Computed values

the gas-phase dissociative electron attachment e⁻ + Hf(NH2)3(NMe2) → Hf(NH2)3⁻ + NMe2 was studied in r²SCAN-D4//ωB97X-D3(BJ) (remark: not checked against measurements), where its thermochemical threshold at 0 K equals 3.70 eV.
Within scalar-relativistic CCSD(T), the Be + Re system (two neutral atoms in free space) (lowest-energy state found, classical scattering from the repulsive branch, as a function of c.m. collision energy) (remark: not checked against measurements) is found to have a diffusion cross-section Q⁽¹⁾ at E = 100 eV of 2.37 Å², a diffusion cross-section Q⁽¹⁾ at E = 300 eV of 1.33 Å², a diffusion cross-section Q⁽¹⁾ at E = 1000 eV of 0.625 Å² and a diffusion cross-section Q⁽¹⁾ at E = 3000 eV of 0.276 Å².
the gas-phase reaction LuCl3 → LuCl2 + Cl was studied in a collision-limit estimate on r²SCAN-D4//PBE0-D3(BJ) (remark: not checked against measurements), where its log10 k∞ (s⁻¹), upper bound, 200 °C equals -39.1, its log10 k∞ (s⁻¹), upper bound, 300 °C equals -29.3 and its log10 k∞ (s⁻¹), upper bound, 400 °C equals -22.4.
An ordered monolayer of the alcohol C4H10O (R-OH → RO* + H*, R = butyl, H* on a surface anion) on bare (-111) surface of the monoclinic polymorph of HfO2 was studied in optB88-vdW on rev-vdW-DF2 geometries (remark: this kind of calculation missed its lab check; at one density or more, protons moved, so the layer isn't quite the equation's product), where its optimal packing density in terms of energy per molecule, comparing 2.29 and 4.58 equals 2.29 molecules/nm².
Gold incorporated on the aluminum sublattice in wurtzite aluminum nitride (P63mc) (-2 charge state, 1 × 10²⁰ defects per cm³, excluding phonon scattering by free carriers) was studied in PBEsol (partly with r²SCAN force constants) + T-matrix and Boltzmann transport (remark: the same calculation in r2SCAN missed its lab check on dopants that give free carriers; from a small supercell, whose images affect the defect strongly; rough, as an atom is too loosely held to be harmonic), where its mean phonon-defect scattering rate at 2 THz (mass perturbation only) equals 11 ns⁻¹, its mean phonon-defect scattering rate at 3 THz (mass perturbation only) equals 280 ns⁻¹, its mean phonon-defect scattering rate at 4 THz (mass perturbation only) equals 370 ns⁻¹, its mean phonon-defect scattering rate at 6 THz (mass perturbation only) equals 69 ns⁻¹, its mean phonon-defect scattering rate at 8 THz (mass perturbation only) equals 65 ns⁻¹ and its mean phonon-defect scattering rate at 12 THz (mass perturbation only) equals 73 ns⁻¹.
Zn-Hf codoped zincblende AlN with 8.33% and 8.33% of the cations replaced, respectively (zero pressure, one Al40Zn4Hf4N48 SQS) was studied in r²SCAN+rVV10, where its average QTAIM atomic charge of Al equals 2.49 e, its average QTAIM atomic charge of Hf equals 2.29 e, its average QTAIM atomic charge of Zn equals 1.06 e and its average QTAIM atomic charge of N equals -2.35 e.
adsorbed SiCl4 on the Si-terminated (011) facet of IrSi (axes chosen so that b < a < c) was studied in rev-vdW-DF2, where its adsorption-induced change in zero-point energy equals 0.02 eV, its Bader charge on the adsorbate (net) equals -0.04 e, its ΔWF on adsorption, 1.57 nm² per adsorbate equals -0.10 eV and its highest-frequency harmonic mode of the adsorbate equals 590 1/cm.
Within transition-state theory on r²SCAN+rVV10, an isolated Ru adatom on Mo(110) whose top layer contains Ag at a fraction of 1/4 (remark: not checked against measurements; the adatom is metastable, as it's lower once it enters or rearranges the surface; the added element's arrangement is assumed; the prefactor is assumed, and may be tenfold off) is found to have an atomic exchange rate per path, adatom with surface atom, at 25 °C of 6.8e-12 s⁻¹, an atomic exchange rate per path, adatom with surface atom, at 100 °C of 4e-07 s⁻¹, an atomic exchange rate per path, adatom with surface atom, at 250 °C of 0.11 s⁻¹ and an atomic exchange rate per path, adatom with surface atom, at 400 °C of 110 s⁻¹.
interstitial C at the coincidence interface of tetragonal MoSi2(110) with TiN(001) (solute at the most stable interstitial site, one per 1.06 nm², 6:12 coincidence cell, 1.7° rotation, TiN strained by 2.7% and -3.8%) was studied in DFT (r2SCAN) (remark: not checked against measurements; an idealized interface, with no sites tried inside the TiN), where its E_segr vs interstitial solute in bulk MoSi2 (<0 = bound) equals -3.67 eV.
gaseous ScCl2⁻ (singlet, anion of: scandium dichloride) was studied in B2GP-PLYP-D3(BJ)//ωB97X-D3(BJ), where its relative electronic energy of the triplet (singlet = 0) equals 0.38 eV.
A C atom (bonded to 3 C and N) of intact adsorbed tBuNH2 on clean Si(100)-p(2×2) surface with asymmetric dimers (0.85 nm⁻² coverage) was studied in r²SCAN ΔSCF on r²SCAN+rVV10 geometries, where its binding energy Eb of the carbon 1s level with respect to the vacuum level of the surface without adsorbates (calibrated to one measured line) equals 292.03 eV.
The extrinsic stacking fault on (0001) in ZnS (P63mc) (repeated every 53 Å) was studied in HSE06 on r²SCAN geometries, where its theoretical band gap of the perfect crystal equals 3.443 eV.
Within r²SCAN+rVV10, a surface Si atom (bonded to 3 Co and 3 Si, and to Cl of the adsorbate; 0.1 Å below the adsorbate-free surface's top heavy atom) beside reacted GeCl4 (split into Cl3Ge (on Co and Si) and Cl (on Co and Si)) on CoSi2(111) without adsorbates, its outer trilayer consisting of one Co plane between two Si planes (0.91 nm⁻² coverage) (remark: other products may be lower) is found to have a d_min(Si–Co) of 2.21 Å, a maximum bond distance r_max(Si–Co) of 2.33 Å, a shortest Si–Si bond length of 2.54 Å, a maximum Si–Si bond length of 2.57 Å and a silicon–chlorine bond distance to the adsorbate of 2.15 Å.
clean InAs(110) with adsorbed H2S (molecularly adsorbed at 0.64 per nm²) was studied in RPBE-D3//r²SCAN+rVV10 (remark: the same calculation in r2SCAN+rVV10 missed its lab check), where its adsorbate binding energy Eb (more negative = stronger binding) equals -0.65 eV.
polar orthorhombic (Pca21) HfO2 with Y on 3.12% of the cation sites and Ta on 3.12% of the cation sites (0 GPa, one Hf30YTaO64 quasirandom supercell, lowest of the unconstrained ferroelectric switching paths found, 32 formula units) was studied in HSE06 on r²SCAN+rVV10 geometries, where its theoretical band gap Eg (at the transition state) equals 5.39 eV.
Within r²SCAN+rVV10, PH3 on the siloxane-terminated α-quartz SiO2(0001) surface (molecularly adsorbed at 0.70 per nm²) is found to have a closest-contact distance between adsorbate P and surface O atoms not bonded to each other of 3.22 Å and a largest adsorption-induced change in P-H bond length of -0.002 Å.
Within HSE06-D3(BJ)//r²SCAN+rVV10, the reaction [C4H9O3P]H* + Ru(EtCp)2 → [C4H9O3P]Ru(EtCp)* + EtCpH (Ru(EtCp)2 = bis(ethylcyclopentadienyl)ruthenium) at a full inhibitor layer of butylphosphonic acid (bound by BuPO3H2 + OH* → PC4H10O3* + H2O; 1.4 per nm²) on amorphous WO3 with 4.1 OH per nm² (a model of tungsten's native oxide) (1.46 nm² cell) (remark: not checked against measurements; its electronic state is in doubt; may be too low, as electrons probably enter the slab's coarsely sampled conduction band; one patch of a glass that a learned potential made) is found to have an apparent activation energy relative to the separated reactants of 1.97 eV, an activation energy Ea referenced to the adsorbed state of 3.00 eV, a ΔEr for forming the adsorbed products from the non-interacting reactants of 0.84 eV and a reaction energy to the fully separated products, referenced to the separated reactants of 1.88 eV.
Within HSE06 on r²SCAN+rVV10 geometries, polar orthorhombic (Pca21) ZrO2 with Y on 6.25% of the cation sites and compensating vacancies on 1.56% of the O sites ((111) film with εxx = εyy = 0% in the film plane, one Zr30Y2O63 SQS supercell, homogeneous reversal, former spacer layers carrying the polarization afterwards and former polar layers acting as spacers) (remark: not checked against measurements) is found to have a ferroelectric switching barrier of 31.8 meV per formula unit.
Within transition-state theory on optB88-vdW//r²SCAN+rVV10, the reaction N-H* + MoO2Cl2 → N-MoO2Cl* + HCl at a full inhibitor layer of trichloro(propyl)silane (bound by Si(nPr)Cl3 + H* → SiC3H7Cl2* + HCl; 2.6 per nm²) on amorphous Si3N4 with surface densities of 4.3 NH2 and 4.3 NH per nm² (surface cell area 1.16 nm², p = 10 Pa) (remark: not checked against measurements; from a constrained structure, not a true saddle; its edge-sharing tetrahedra may be unusually reactive; one patch of a glass that a learned potential made; the products lie above the transition state; the slab has a lower form; with estimated vibrations) is found to have an Arrhenius activation energy of the surface reaction starting from the adsorbed state at 400 °C of 1.06 eV, a log10 of the surface reaction rate constant relative to the adsorbed state, k in s⁻¹, T = 400 °C of 4.5 and a base-10 logarithm of the reactive sticking coefficient, 400 °C of -8.0.
A free-standing 2.32 nm thick (110) film of RuAl (Pm-3m) (11 atomic layers) was studied in PBEsol + non-self-consistent spin-orbit coupling on rescaled r²SCAN geometries (remark: functionals differ widely on its moments), where its electronic density of states at the Fermi energy, N(EF) equals 0.818 states/(eV atom).
The reaction MoCl5 → MoCl4* + Cl* at a full inhibitor layer of CF3COOH (bound by CF3COOH → C2OF3* + O* + ½ H2; 3.4 per nm²), less one molecule per cell, on bare W(110) slab (1.48 nm² of surface per supercell) was studied in r²SCAN+rVV10 (remark: not checked against measurements), where its ΔEr for forming the adsorbed products from the non-interacting reactants equals -3.19 eV.
Within DFT (r2SCAN), helium at an interstitial site in 4H-silicon carbide (at the global minimum of its migration energy profile) (remark: a rival form or path lies close; not checked against measurements) is found to have a V_rel (q = 0) of 3.5 Å3.
gaseous MoCpH (name: (cyclopentadienyl)hydridomolybdenum) was studied in ωB97M-V//ωB97X-D3(BJ) (remark: a ground state's spin is unsure), where its Mo 4d contribution to the orbital from which the electron is removed in vertical ionisation equals 82 %, its C 2p contribution to the orbital from which the electron is removed in vertical ionisation equals 16 % and its RMS radius of the orbital vacated by vertical ionization equals 1.5 Å.
Within rev-vdW-DF2, the C2H4* → CH2CH* + H* step on the Si-terminated RhSi(011) slab (MnP prototype, axes b < a < c) is found to have a C–H distance in the transition state, breaking bond of 1.69 Å, a transition-state imaginary-mode wavenumber with immobile slab atoms, sign dropped of 799 1/cm, a net charge on the adsorbate at the saddle point (Bader partitioning) of -1.24 e and an E_ZPE(TS) − E_ZPE(IS) of -0.16 eV.